At the HSE level, InGa2Al2As5 (space group I-4m2) (+3% uniaxial strain along [110], other dimensions held) shows an average distance from each atom to its closest neighbor of 2.508 Å, a shortest Ga–X distance (X in the first shell) of 2.494 Å and a largest Ga–ligand distance in the first coordination shell of 2.504 Å.
At the r²SCAN level, orthorhombic HfV3CN3 (space group No. 38) (lattice parameters set to HfNb3CN3 values) shows an average distance from each atom to its closest neighbor of 2.081 Å and an average V-site bond length (6 nearest neighbors) of 2.238 Å.
According to r²SCAN, monoclinic La6SbAs3Se2 (space group No. 5) (lattice parameters set to Y6SbAs3Se2 values) has an average distance from each atom to its closest neighbor of 2.903 Å and an average La-site bond length (6 nearest neighbors) of 2.936 Å.
According to r²SCAN, hexagonal CdTi (space group No. 187) (lattice parameters set to MgTi values) has an average distance from each atom to its closest neighbor of 2.935 Å and an average Cd-site bond length (12 nearest neighbors) of 3.073 Å.